crystal  symmetry  system  theory  remark  result
RuP4  C2221  -  DFT-PBEsol  without LO-TO splitting  top optical phonon 523 cm-1
K4OBr2  I4/mmm, #139  -  DD-RSH-CAM  -  theoretical smallest direct gap 4.221 eV
CdSe  P42/mnm, #136  +2.4% shear strain between [110] and [001]  bond-order (force field)  without LO-TO splitting  top optical phonon 242 cm-1
CuGe2P3  Imm2, #44  -  vdW-DF2  -  volume 21.6 Å³/atom
IrPTe  P213, #198  -  DFT (LDA)  -  lowest optical phonon at the zone centre (negative if imaginary) 112.0 cm⁻¹
InSb3SeTe5  Pm, #6  -  rVV10  -  shear modulus (Hill average) 14.60 GPa; Young's modulus (Hill average) 38.33 GPa; Poisson's ratio (Hill average) 0.313
CaZn2WAs4  I-42m, #121  -  r²SCAN+SOC  -  density of states within about 0.2 eV of the Fermi level 0.076 states/eV per atom
Sc7Ti  P-6m2, #187  -  DFT (LDA)  -  theoretical band gap 0.00 eV
tetragonal SrC2  I4/mmm  -1.2% biaxial strain in the (110) plane  SevenNet-l3i5 (machine-learned potential)  -  energy relative to the unstrained cell 2.455 meV/atom; mean in-plane stress, positive in tension -1.740 GPa
ordered Ag2SnSTe0.5Se1.5  P1, #1  -  DFT (r2SCAN)  -  volume 27.5 Å³/atom
LaY4  I4/m  -  DFT-PBEsol  -  resistivity times mean free path, ρλ (in the basal plane) 17.42 10⁻¹⁶ Ω m²; resistivity times mean free path, ρλ (along c) 10.60 10⁻¹⁶ Ω m²; Poisson's ratio (Hill average) 0.260; longitudinal speed of sound in a polycrystal 3.645 km/s; transverse speed of sound in a polycrystal 2.075 km/s; elastic Debye temperature 216.9 K
KAg3SnSe4  P-43m, #215  -  DD-r²SCANH  -  theoretical band gap 2.54 eV
MnIrCoGe  F-43m, #216  at 12 GPa  r²SCAN-L  -  density of states within about 0.2 eV of the Fermi level 0.249 states/eV per atom; mean Fermi velocity 6.156 10⁵ m/s; spin polarisation near the Fermi level 98.34 %; largest spin moment on one atom 3.360 μB
PbSnSSe  Cm, #8  -  DFT (LDA)  -  lowest optical phonon at the zone centre (negative if imaginary) 36.86 cm⁻¹
ordered Mg0.75Zn0.25O  Pmmm, #47  +2.4% biaxial strain in the (001) plane  PET-OMAD-S (machine-learned potential)  -  volume 9.8 Å³/atom
PbNb2GaSb2  P-4m2, #115  -  rev-vdW-DF2  -  volume 21.8 Å³/atom